With DFT (PBEsol), we obtain for a Cd substitutional on Sn in La2Ga2Sn intermetallic (space group P4/mbm) (1 in 6) a substitution energy of 0.75 eV.
Calculations on MgBePb2P4 (space group I-4) with HSE06 hybrid DFT yield a calculated band gap of 0.99 eV.
With r2SCAN meta-GGA, we obtain for the zirconium zinc nitride Zr2ZnN (space group R-3m) a density of states within about 0.2 eV of the Fermi level of 0.469 states/eV per atom and a mean Fermi velocity of 3.938 10⁵ m/s.
Calculations on a neutral Cu vacancy defect in Ru2NiCu intermetallic (space group P2/m) (32-atom cell, from the pure elements) with r²SCAN+rVV10 yield a formation energy of 1.74 eV.
Calculations on the (100) surface of orthorhombic YFeO3 (space group Pnma) (5.5 Å film) with DFT (PBEsol) yield a work function of 4.13 eV.
Calculations on the (110) surface plane of Hf5Fe4Zn intermetallic (space group P4/mmm) (4.4 Å film) with DFT (PBEsol) yield a density of states within about 0.2 eV of the Fermi level of 1.180 states/eV per atom.
With r²SCAN+rVV10, we obtain for a neutral Ag-on-Rh antisite defect in Mg4Rh2Ag3 intermetallic (space group P-3m1) (36-atom cell, from the pure elements) (remark: doubtful: it includes the strain energy of another functional's geometry) a formation energy of 0.56 eV.
With PET-OMAD-S (machine-learned potential), we obtain for a W substitutional on Nb (site 2 of 2) in tantalum niobium nitride TaNb2N3 (space group Imm2) (1 in 8) a substitution energy of 1.68 eV.
Calculations on a Sc substitutional on Hf in vacancy-ordered double perovskite Rb2HfCl6 (1 in 4) with DFT (PBEsol) yield a substitution energy of 1.87 eV.
Calculations on the (101) surface plane of MgHf2Ir3 intermetallic (space group P4/mmm) (6.0 Å film) with r²SCAN+SOC (remark: doubtful: it includes the strain energy of another functional's geometry) yield a surface energy of 2.42 J/m2.
Calculations on a neutral Ag vacancy in Ag2Zn7 (space group P-31m) (27-atom cell) with DFT (PBEsol) yield a mean outward shift of the defect site's first shell of neighbours of -0.060 Å and a largest shift of a host atom of 0.109 Å.
With rev-vdW-DF2, we obtain for a neutral Pt-on-Se antisite defect (site 2 of 2) in Pt3TeSSe4 (space group P3) (27-atom cell) a density of states within about 0.4 eV of the Fermi level of 0.287 states/eV per atom.
With r²SCAN+rVV10, we obtain for a Ti substitutional on vanadium (site 2 of 2) in V3Mo8 intermetallic (space group C2/m) (1 in 9) a substitution energy of -0.10 eV.
With DFT (PBEsol), we obtain for the (110) surface plane of iridium cobalt germanide IrCoGe2 (space group Fm-3m) (6.3 Å film) a magnetic moment of 0.09 μB/atom.
Calculations on Pb2Sn4ZnHgSe8 (space group C2/m) with r2SCAN meta-GGA yield a formation energy of -0.41 eV/atom.
With DFT-LDA, we obtain for the niobium telluride Nb5Te4 (space group I4/m) a density of states within about 0.2 eV of the Fermi level of 0.629 states/eV per atom.